Calculated properties

MgAl2TiO6 (#146) was studied in BEEF-vdW, where its calculated electronic band gap equals 3.4 eV. PtNi2Si3 (P4/mmm) was studied in HSE06 hybrid DFT, where its calculated electronic band gap equals 0.0 eV. Within TM, B3AlNSb3 (R3m) is found to have a calculated electronic band gap of 0.0 eV. Fe4HfSi3 (#123) (-3% biaxial strain parallel to (001)) was studied in r2SCAN meta-GGA, where its calculated electronic band gap equals 0.0 eV. Within SOGGA11-X, magnesium metastannate (#11) (+3% equibiaxial strain in (001), other strain components zero) is found to have a calculated electronic band gap of 5.2 eV. Experimentally, MgSnO3 (phase not stated) has an optical gap of 3.38 eV (film, direct allowed, spray-deposited from 1:1 Mg:Sn solution, annealed at 500 C, Tauc plot). ZrAuAg2 (Pmm2) was studied in r2SCAN meta-GGA, where its calculated electronic band gap equals 0.0 eV. Within optB88-vdW, La2S2Te (#71) is found to have a calculated electronic band gap of 2.0 eV. K3ClI2 (#164) was studied in r2SCANh, where its calculated electronic band gap equals 5.0 eV. Within evGW0@r2SCAN, calcium pyroarsenate (#12) (cell parameters taken from Ca2Ta2O7) is found to have a calculated electronic band gap of 6.3 eV. TiRu4 (#87) was studied in LAK, where its calculated electronic band gap equals 0.0 eV. Hf5Ni (P4/mmm) (on the lattice of Hf5Pd) was studied in HSE06 hybrid DFT, where its calculated electronic band gap equals 0.0 eV. bismuth dioxide (#15) was studied in HSE06 hybrid DFT, where its calculated electronic band gap equals 2.5 eV. When it is measured, the optical gap is 2.0 eV (monoclinic, powder, UV-Vis diffuse reflectance). Nb3Mo2Co (#123) was studied in HSE12, where its calculated electronic band gap equals 0.0 eV. MgZn4S3Se2 (#160) was studied in r2SCAN meta-GGA, where its calculated electronic band gap equals 2.2 eV. Within HSEsol, MgAg2SnSe4 (#121) is found to have a calculated electronic band gap of 0.9 eV. Pd2AgGa (#139) was studied in r2SCAN-L, where its calculated electronic band gap equals 0.0 eV. Within LAK, D022 TaAl3 (I4/mmm) is found to have a calculated electronic band gap of 0.0 eV. Experimentally, it has a band gap of 0 eV (metallic, no gap). AuBiO2 (#12) was studied in HSE06 hybrid DFT, where its calculated electronic band gap equals 2.1 eV. KCaBiI6 (#149) (+1.6% equibiaxial strain in (0001), other strain components zero) was studied in HSE06 hybrid DFT, where its calculated electronic band gap equals 3.7 eV. Within r2SCAN meta-GGA, Cd2Zn3SSe4 (#160) (-4.5% equibiaxial strain in (11-20), other strain components zero) is found to have a calculated electronic band gap of 1.5 eV. ScSbO4 (Cmmm) was studied in HSEsol, where its calculated electronic band gap equals 3.3 eV. Cs2KLa3Te6 (C2/m) (on the lattice of Cs2KAc3Te6) was studied in HSE06 hybrid DFT, where its calculated electronic band gap equals 2.4 eV. Within DFT-LDA, Ba3As2P4N8O6 (#2) (uniaxially strained by +2.4% along [001], zero transverse strain) is found to have a calculated electronic band gap of 3.5 eV. In2Ga3P2As3 (#44) was studied in HSE06 hybrid DFT, where its calculated electronic band gap equals 1.1 eV.